Q: What does DFT (r2SCAN) give for Mg2V4B10F (C2/m)?
A: The magnetic moment is 0.00 Bohr magnetons per atom.

Q: What does hybrid DFT (HSE06) give for ilmenite LiNbO₃?
A: The magnetic moment is 0.00 Bohr magnetons per atom.

Task: estimate the r2SCAN+rVV10 result for CsCl-type RuSi.
Answer: magnetic moment 0.00 Bohr magnetons per atom

Task: estimate the DFT (r2SCAN) result for AgSe₄TlZn₂ (I4̄2m, no. 121).
Answer: enthalpy of formation -0.53 eV per atom